With HSE06, we obtain for CaNi2InZn2 in P-3m1 an elastic modulus C33 of 67.06 GPa, an elastic modulus C44 of 31.93 GPa, a Hill-averaged Poisson ratio of 0.301, a polycrystalline longitudinal sound velocity of 4.085 km/s, a polycrystalline transverse sound velocity of 2.179 km/s and a θD from the mean sound velocity of 277.5 K.
With PBEsol, we obtain for LaBi2Sb in No. 12 a D(E) averaged from about 0.4 eV below to about 0.4 eV above EF of 0.542 states/eV per atom.
Calculations on CsHgBrICl in P21/m with PBEsol yield a polycrystalline transverse sound velocity of 0.736 km/s and a θD from the mean sound velocity of 70.58 K.
Calculations on Cd3Zn2SeS3Te in No. 8 with PBEsol yield a V/N of 24.5 Å^3/atom.
Calculations on CdSn2O2Br2 in No. 12 with r2SCAN+rVV10 yield an E_form of -1.31 eV atom⁻¹.
With PET-MAD-S 1.6 (machine-learned potential), we obtain for Hg3ZnS3Te in No. 160 a bulk modulus K of 51 GPa.
Calculations on Ti2Pt2NiCuAl2 in No. 115 (uniaxially strained by -2% along [001]) with PBEsol yield an average lateral strain of 0.959 %.
With MS-PBEl, we obtain for HfTiAl2 in P4/mmm an E_form of -0.39 eV atom⁻¹.
Calculations on TiAs2O6F2 in No. 147 with HSE06+D3 yield a volumetric mass density of 3.512 g/cm^3, a mean nearest-neighbor separation of 1.694 angstrom, a lattice constant a of 5.201 angstrom, a lattice constant c of 6.695 angstrom and a mean bond length between the As site and its 4 nearest neighbours of 1.672 angstrom.
With MACE-MPA-0 (machine-learned potential), we obtain for AlLaSn in No. 129 an E_form of -0.45 eV atom⁻¹.
With HSE06+D3(BJ), we obtain for PtSe2Cl6 in P-1 a V/N of 26.3 Å^3/atom.
With HSE06, we obtain for NbIrP in No. 189 a V/N of 14.3 Å^3/atom.
With r2SCAN, we obtain for MgNaN in No. 40 a V/N of 16.8 Å^3/atom.
Calculations on Mg5ZnSe in P4/mmm with PBEsol yield a D(E) averaged from about 0.2 eV below to about 0.2 eV above EF of 0.401 states/eV per atom, an isotropic shear modulus μ (Hill approximation) of 8.04 GPa, an aggregate Young's modulus Y (VRH) of 22.62 GPa, an elastic modulus C11 of 46.24 GPa, an elastic modulus C12 of 37.69 GPa and an elastic modulus C13 of 34.37 GPa.
With r2SCAN, we obtain for V3Mn in No. 65 a lowest zone-center optical phonon frequency (negative if imaginary) of 142.6 cm-1.
With AM05, we obtain for LuAgO in No. 129 a D(E) averaged from about 0.2 eV below to about 0.2 eV above EF of 0.175 states/eV per atom.
With RS-DDH+SOC, we obtain for Pb2Sn2HgS5 in No. 8 (ε_biax = +0.75% in the (010) plane) a calculated minimum direct band gap of 0.801 eV.
With HSE06, we obtain for gamma-molybdenum monocarbide (ε_biax = +3% in the (10-10) plane) a lowest zone-center optical phonon frequency (negative if imaginary) of 435.5 cm-1.
With HSE06+D3, we obtain for Al2S2ClBr in No. 8 (ε_biax = +1.2% in the (010) plane) a calculated minimum direct band gap of 4.462 eV, a strain energy Es of 0.286 meV/atom and an average in-plane stress (tensile positive) of 0.195 GPa.
With vdW-DF3-opt2, we obtain for NiAu2Si in No. 139 (remark: doubtful: the cell is unstable against strain in DFT) an elastic modulus C11 of 72.84 GPa, an elastic modulus C12 of 249.2 GPa, an elastic modulus C13 of 135.9 GPa, an elastic modulus C33 of 155.9 GPa and an elastic modulus C44 of 21.52 GPa.
With PBEsol, we obtain for Co3N in P6322 (+0.75% uniaxial strain along [0001]) a lowest zone-center optical phonon frequency (negative if imaginary) of 144.9 cm-1.
With PBEsol on HSE06 bands + spin-orbit coupling, we obtain for MgGeN2 (magnesium germanium nitride) in No. 122 (ε_biax = -1.2% in the (110) plane) an orientation-averaged electron mobility at 300 K of 714.9 cm²/Vs, a mean electron mobility in the plane of strain at 300 K of 695.1 cm²/Vs, a μe at 300 K (⊥ strained plane) of 754.4 cm²/Vs and a hole drift mobility perpendicular to the plane of strain (T = 300 K) of 49.91 cm²/Vs.
With LDA, we obtain for HfTiP in No. 189 an E_form of -1.22 eV atom⁻¹.
Calculations on BaCaMo4O8 in Amm2 (+3.6% uniaxial strain along [001]) with r2SCAN+SOC yield a D(E) averaged from about 0.4 eV below to about 0.4 eV above EF of 0.304 states/eV per atom, a strain energy Es of 12.55 meV/atom and a longitudinal stress in uniaxial tension (+) or compression (−) of 9.411 GPa.